Calculated properties

Compound	Space group	System	Functional	Remark	Result	experiment
F-43m ZnS(110) with a P3_221 SiO2(10-10) overlayer	-	-	r2SCAN+rVV10 with HSE06 band edges	-	valence offset (film less substrate) -2.47 eV; conduction offset (film less substrate) 1.99 eV	the interface of SiO2 with ZnS: valence band offset = 2.8 eV (ZnS's edge is the higher, (111) face)
rhombohedral LaRhBr	R-3m, #166	-	r2SCAN+rVV10	-	field gradient Vzz (Rh) 3.35 ×10²¹ V/m²; field gradient's asymmetry (Rh) 0.00	-
MnSbO2At	P21/m	-	r2SCAN with spin–orbit coupling	-	orbital moments (spins along [4 1 −1], Mn) 0.033 μB; orbital moments (spins along [4 1 −1], At) 0.008 μB; orbital moments (spins along [−0.07 1 0.04], Mn) 0.031 μB; orbital moments (spins along [−0.07 1 0.04], At) 0.010 μB	-
tetragonal ordered BeSe0.5S0.5	P-4m2, #115	-	DFT-r2SCAN	signs depend on the cell's orientation	ions' part of the Pockels coefficient (r13) 0.73 pm/V; ions' part of the Pockels coefficient (r51) 0.73 pm/V	-
trirutile ZnSb2O6	-	W(Sb) center	DD-RSH-CAM	further charges may be stable	transition level below conduction band (+1/0) 0.35 eV	-
monoclinic BaTe4O9	C2/c, #15	C(O) center, 8f (0.01, 0.5, 0.06), growth conditions giving the lowest defect formation energy	r2SCAN with HSE06 band edges	further charges may be stable	formation energy with Fermi level at valence band top (charge +3) 0.17 eV; formation energy with Fermi level at valence band top (charge +2) 1.51 eV	-
orthorhombic Ni2RhPt5	Pbam, #55	-	r2SCAN with spin–orbit coupling	-	magnetic anisotropy constant 1.20 MJ/m³; magnetic anisotropy energy 0.28 meV per magnetic atom; magnetic anisotropy field 8.9 T; magnetic hardness parameter 3.63; bound on the energy product 23 kJ/m³	-
hexagonal Y3RhPtIn3Ge	P-6, #174	-	DFT-r2SCAN	-	field gradient Vzz (Pt) 32.9 ×10²¹ V/m²; field gradient's asymmetry (Pt) 0.00	-
cubic ordered In0.875Al0.125As	F-43m, #216	V(In)^0 center, 4a site (0, 0, 0), In-rich conditions	r2SCAN+rVV10	ends as As on In's site beside a vacancy of As	change of net moment 0.9 μB	-
monoclinic Ca3Pu2TiN6	Cm, #8	-	DFT-r2SCAN	-	volume 14.0 Å³ per atom	-
monoclinic K2CeBiTe4	P2/m, #10	-	r2SCAN+rVV10	-	volume 37.1 Å³ per atom	-
Y3C2	P-3m1	-	r2SCAN+rVV10	-	resistivity times mean free path along worst axis 302 ×10⁻¹⁶ Ω m²	-
tetragonal LaMn2P2	I4/mmm, #139	-	r2SCAN with spin–orbit coupling	-	orbital moments (spins along c, Mn) 0.013 μB; orbital moments (spins along a, Mn) 0.014 μB	-
orthorhombic GeO2	Ama2, #40	temperature: 300 K	DFT-r2SCAN	-	frequency below which heat is carried (50%) 60 cm-1; frequency below which heat is carried (90%) 163 cm-1	-
ecandrewsite (ZnTiO3)	-	Al(Zn) center, in the growth regime where the defect forms most readily	r2SCAN with HSE06 band edges	further charges may be stable	formation energy with Fermi level in mid gap -0.40 eV	-
monoclinic Ba5Nb2O9(O2)	C2/c, #15	conduction electrons	r2SCAN with spin–orbit coupling	-	highest power factor over relaxation time (300 K) 5.9 ×10¹⁰ W/(m K² s); highest power factor over relaxation time (600 K) 12 ×10¹⁰ W/(m K² s); highest power factor over relaxation time (900 K) 15 ×10¹⁰ W/(m K² s)	-